First-principles data

Ru-Al compound RuAl (Pm-3m, cubic), diffusion of interstitial He
functional: PBEsol + harmonic transition-state theory on rescaled r²SCAN geometries and vibrations
remark: not checked against measurements; the barrier differs much at the rougher settings that chose the path; most of the impurity would be trapped at vacancies, so a measured diffusivity would be lower
log10 of the diffusivity in m²/s (100 °C): -11.4
log10 of the diffusivity in m²/s (400 °C): -9.1
log10 of the diffusivity in m²/s (800 °C): -8.1
activation energy of diffusion (Arrhenius slope at 400 °C): 0.38 eV
log10 of the diffusion prefactor D0 in m²/s (400 °C): -6.3

titanium silicide TiSi2 (Fddd, orthorhombic), diffusion of interstitial He, minimum-D direction [010], a = shortest axis, c = longest axis
functional: r²SCAN+rVV10 + harmonic transition-state theory on rescaled r²SCAN geometries and vibrations
remark: not checked against measurements; most of the impurity would be trapped at vacancies, so a measured diffusivity would be lower
log10 of the diffusivity in m²/s (100 °C): -10.0
log10 of the diffusivity in m²/s (400 °C): -8.6
log10 of the diffusivity in m²/s (800 °C): -8.0
activation energy of diffusion (Arrhenius slope at 400 °C): 0.22 eV
log10 of the diffusion prefactor D0 in m²/s (400 °C): -6.9

zirconium boride ZrB2 (P6/mmm, hexagonal), diffusion of interstitial H, slowest axis [001], without tunneling correction
functional: PBEsol + harmonic transition-state theory on rescaled r²SCAN geometries and vibrations
remark: not checked against measurements
log10 of the diffusivity in m²/s (100 °C): -21.5
log10 of the diffusivity in m²/s (400 °C): -14.6
log10 of the diffusivity in m²/s (800 °C): -11.3
activation energy of diffusion (Arrhenius slope at 400 °C): 1.16 eV
log10 of the diffusion prefactor D0 in m²/s (400 °C): -5.9

Mo (Im-3m, cubic), diffusion of interstitial Br
functional: PBEsol + harmonic transition-state theory on rescaled r²SCAN geometries and vibrations
remark: not checked against measurements; the small cell strains the interstitial, raising its energy; the small cell strains the saddle, raising its energy; rough, as the barrier is comparable to kT; most of the impurity would be trapped at vacancies, so a measured diffusivity would be lower
log10 of the diffusivity in m²/s (100 °C): -8.6
log10 of the diffusivity in m²/s (400 °C): -8.3
log10 of the diffusivity in m²/s (800 °C): -8.2
activation energy of diffusion (Arrhenius slope at 400 °C): 0.05 eV
log10 of the diffusion prefactor D0 in m²/s (400 °C): -8.0